{"formula": "Ca2MgCrO6", "sg": "I4/m", "xc": "DFT-PBEsol", "mass density [g/cm3]": 3.942, "avg. NN distance rNN [angstrom]": 1.951, "unit-cell edge length a [angstrom]": 5.259, "lattice parameter c [angstrom]": 7.691, "average of the 12 shortest interatomic distances from the Ca site [angstrom]": 2.675}
{"formula": "W2NbMo5", "sg": "C2/m", "xc": "DFT-r2SCAN", "mass density [g/cm3]": 12.23, "avg. NN distance rNN [angstrom]": 2.745, "unit-cell edge length a [angstrom]": 6.344, "b [angstrom]": 8.961, "lattice parameter c [angstrom]": 5.492, "conventional-cell β [deg]": 125.1}
{"formula": "Rh3Zn", "sg": "P4/mmm", "xc": "DFT-r2SCAN", "mass density [g/cm3]": 11.41, "avg. NN distance rNN [angstrom]": 2.655, "unit-cell edge length a [angstrom]": 2.727, "lattice parameter c [angstrom]": 7.320, "average of the 12 shortest interatomic distances from the Rh site [angstrom]": 2.683}
{"formula": "Fr2K6Te3Se", "sg": "Fmm2", "xc": "DFT-r2SCAN", "mass density [g/cm3]": 3.272, "avg. NN distance rNN [angstrom]": 3.505, "unit-cell edge length a [angstrom]": 11.77, "b [angstrom]": 11.82, "lattice parameter c [angstrom]": 16.68, "average of the 10 shortest interatomic distances from the K site [angstrom]": 3.935}
{"formula": "ScHfN2", "sg": "R-3m", "xc": "DFT-r2SCAN", "mass density [g/cm3]": 9.104, "avg. NN distance rNN [angstrom]": 2.248, "unit-cell edge length a [angstrom]": 3.189, "lattice parameter c [angstrom]": 15.63, "average of the 6 shortest interatomic distances from the Hf site [angstrom]": 2.240}
{"formula": "Pt2NiRu5", "sg": "I4/mmm", "xc": "DFT-r2SCAN", "mass density [g/cm3]": 14.54, "avg. NN distance rNN [angstrom]": 2.633, "unit-cell edge length a [angstrom]": 3.769, "lattice parameter c [angstrom]": 15.34, "average of the 12 shortest interatomic distances from the Pt site [angstrom]": 2.728}
{"formula": "LiPd2In", "sg": "Fm-3m", "xc": "DFT-r2SCAN", "mass density [g/cm3]": 8.949, "avg. NN distance rNN [angstrom]": 2.722, "unit-cell edge length a [angstrom]": 6.286, "average of the 8 shortest interatomic distances from the Li site [angstrom]": 2.722}
{"formula": "Sc4PdHg", "sg": "P4/mmm", "xc": "DFT-r2SCAN", "mass density [g/cm3]": 6.236, "avg. NN distance rNN [angstrom]": 2.943, "unit-cell edge length a [angstrom]": 3.295, "lattice parameter c [angstrom]": 11.94, "mean first-shell distance at the Sc site [angstrom]": 3.250}
{"formula": "Sc2Zr2O7", "sg": "Fd-3m", "xc": "DFT-HSE06", "mass density [g/cm3]": 4.837, "avg. NN distance rNN [angstrom]": 2.098, "unit-cell edge length a [angstrom]": 10.18, "average of the 8 shortest interatomic distances from the Sc site [angstrom]": 2.332}
{"formula": "Al2AsSb", "sg": "Pmm2", "xc": "DFT-r2SCAN", "mass density [g/cm3]": 3.999, "avg. NN distance rNN [angstrom]": 2.526, "unit-cell edge length a [angstrom]": 4.192, "b [angstrom]": 12.63, "lattice parameter c [angstrom]": 5.896, "average of the 4 shortest interatomic distances from the Al site [angstrom]": 2.569}
{"formula": "HfV2Rh9", "sg": "P-3m1", "xc": "DFT-r2SCAN", "mass density [g/cm3]": 11.95, "avg. NN distance rNN [angstrom]": 2.659, "unit-cell edge length a [angstrom]": 5.409, "lattice parameter c [angstrom]": 6.615, "average nearest-neighbor distance around V (CN = 12) [angstrom]": 2.689, "average nearest-neighbor distance around Hf (CN = 12) [angstrom]": 2.733}
{"formula": "Ba2V2O7", "sg": "C2/m", "xc": "DFT-r2SCAN", "mass density [g/cm3]": 4.019, "avg. NN distance rNN [angstrom]": 1.874, "unit-cell edge length a [angstrom]": 8.005, "b [angstrom]": 10.13, "lattice parameter c [angstrom]": 5.053, "conventional-cell β [deg]": 99.84}
{"formula": "MgTiRhGa", "sg": "F-43m", "xc": "DFT-r2SCAN", "mass density [g/cm3]": 6.816, "avg. NN distance rNN [angstrom]": 2.686, "unit-cell edge length a [angstrom]": 6.202, "average of the 8 shortest interatomic distances from the Ga site [angstrom]": 2.686}
{"formula": "MnNiSe2", "sg": "P-4m2", "xc": "rVV10", "mass density [g/cm3]": 5.924, "avg. NN distance rNN [angstrom]": 2.363, "unit-cell edge length a [angstrom]": 3.698, "lattice parameter c [angstrom]": 5.568, "average of the 8 shortest interatomic distances from the Ni site [angstrom]": 2.489}
{"formula": "Bi2Sn2O7", "sg": "C2/m", "case": "at 12 GPa", "xc": "DFT-r2SCAN", "mass density [g/cm3]": 9.302, "avg. NN distance rNN [angstrom]": 2.050, "average of the 4 shortest interatomic distances from the Sn site [angstrom]": 2.028}
{"formula": "MoWGe4", "sg": "Cmmm", "xc": "DFT-r2SCAN", "mass density [g/cm3]": 10.49, "avg. NN distance rNN [angstrom]": 2.664, "average nearest-neighbor distance around W (CN = 10) [angstrom]": 2.711, "average nearest-neighbor distance around Mo (CN = 10) [angstrom]": 2.710}